First-principles data

formula  space group  method  result
MnNbF6  P-1, #2  r²SCAN+U  mean Bader effective charge QB of Mn 1.70 e; mean Bader effective charge QB of Nb 2.75 e; mean Bader effective charge QB of F -0.74 e
Tl2SrInCl5  Cmc2_1, #36  r²SCAN+rVV10  mean Bader effective charge QB of Tl 0.73 e; mean Bader effective charge QB of Sr 1.62 e; mean Bader effective charge QB of In 0.77 e; mean Bader effective charge QB of Cl -0.77 e
ScCu4  I4/m  r2SCAN  mean Bader effective charge QB of Sc 1.53 e; mean Bader effective charge QB of Cu -0.38 e
LaMg3Ir  P2_1/m, #11  r2SCAN  mean Bader effective charge QB of La 1.26 e; mean Bader effective charge QB of Mg 0.72 e; mean Bader effective charge QB of Ir -3.43 e
CaPdGaSn  R3m  r2SCAN  mean Bader effective charge QB of Ca 1.40 e; mean Bader effective charge QB of Pd -1.07 e; mean Bader effective charge QB of Ga -0.08 e; mean Bader effective charge QB of Sn -0.25 e
FeAl3Si2  I4cm, #108  r2SCAN  mean Bader effective charge QB of Fe -2.88 e; mean Bader effective charge QB of Al 1.57 e; mean Bader effective charge QB of Si -0.92 e
LuNiBC  P4/nmm, #129  r2SCAN  mean Bader effective charge QB of Lu 1.86 e; mean Bader effective charge QB of Ni -0.14 e; mean Bader effective charge QB of B 0.53 e; mean Bader effective charge QB of C -2.24 e
Pd12Cu6Te  R-3, #148  r2SCAN  mean Bader effective charge QB of Pd -0.17 e; mean Bader effective charge QB of Cu 0.26 e; mean Bader effective charge QB of Te 0.46 e
RbEuMnO3  Cmcm, #63  r²SCAN+U  mean Bader effective charge QB of Rb 0.84 e; mean Bader effective charge QB of Eu 1.92 e; mean Bader effective charge QB of Mn 1.38 e; mean Bader effective charge QB of O -1.38 e
NbFeB3  Cmcm, #63  r2SCAN  mean Bader effective charge QB of Nb 1.46 e; mean Bader effective charge QB of Fe 0.49 e; mean Bader effective charge QB of B -0.65 e
NaLi2SbCl8  P-1, #2  r²SCAN+rVV10  mean Bader effective charge QB of Na 0.89 e; mean Bader effective charge QB of Li 0.91 e; mean Bader effective charge QB of Sb 2.34 e; mean Bader effective charge QB of Cl -0.63 e
Li3NiCo2O6  C2/m, #12  r²SCAN+U  mean Bader effective charge QB of Li 0.90 e; mean Bader effective charge QB of Ni 1.42 e; mean Bader effective charge QB of Co 1.48 e; mean Bader effective charge QB of O -1.18 e
Zr2ZnSi  P2_1/m, #11  r2SCAN  mean Bader effective charge QB of Zr 1.39 e; mean Bader effective charge QB of Zn -1.17 e; mean Bader effective charge QB of Si -1.61 e
LaAgAuSn  F-43m, #216  r2SCAN  mean Bader effective charge QB of La 1.55 e; mean Bader effective charge QB of Ag -0.47 e; mean Bader effective charge QB of Au -1.00 e; mean Bader effective charge QB of Sn -0.08 e
K2BC3N3  Fdd2, #43  r2SCAN  mean Bader effective charge QB of K 0.87 e; mean Bader effective charge QB of B 1.73 e; mean Bader effective charge QB of C 0.32 e; mean Bader effective charge QB of N -1.48 e
Ag8ZnGa6  R-3, #148  r2SCAN  mean Bader effective charge QB of Ag -0.16 e; mean Bader effective charge QB of Zn 0.29 e; mean Bader effective charge QB of Ga 0.16 e
CrAl3  C2/m  r2SCAN  mean Bader effective charge QB of Cr -0.29 e; mean Bader effective charge QB of Al 0.10 e
SrZnBe2F8  C2/m  r2SCAN  mean Bader effective charge QB of Sr 1.77 e; mean Bader effective charge QB of Zn 1.55 e; mean Bader effective charge QB of Be 1.78 e; mean Bader effective charge QB of F -0.86 e
YbPtSi  Pnma  r2SCAN  mean Bader effective charge QB of Yb 1.48 e; mean Bader effective charge QB of Pt -1.67 e; mean Bader effective charge QB of Si 0.19 e
Sr3SnTe4  P4/mmm, #123  r²SCAN+rVV10  mean Bader effective charge QB of Sr 1.47 e; mean Bader effective charge QB of Sn 0.74 e; mean Bader effective charge QB of Te -1.29 e
VCr2C  Cmcm, #63  r2SCAN  mean Bader effective charge QB of V 0.95 e; mean Bader effective charge QB of Cr 0.35 e; mean Bader effective charge QB of C -1.64 e
La4SiAsSe2  P2/m, #10  r²SCAN+rVV10  mean Bader effective charge QB of La 1.61 e; mean Bader effective charge QB of Si -1.88 e; mean Bader effective charge QB of As -1.75 e; mean Bader effective charge QB of Se -1.40 e
Cs2Al2ZrMo6O24  P-1, #2  r2SCAN  mean Bader effective charge QB of Cs 0.93 e; mean Bader effective charge QB of Al 2.62 e; mean Bader effective charge QB of Zr 2.76 e; mean Bader effective charge QB of Mo 2.76 e; mean Bader effective charge QB of O -1.10 e
Ba2MgBr6  P21/c  r²SCAN+rVV10  mean Bader effective charge QB of Ba 1.58 e; mean Bader effective charge QB of Mg 1.71 e; mean Bader effective charge QB of Br -0.81 e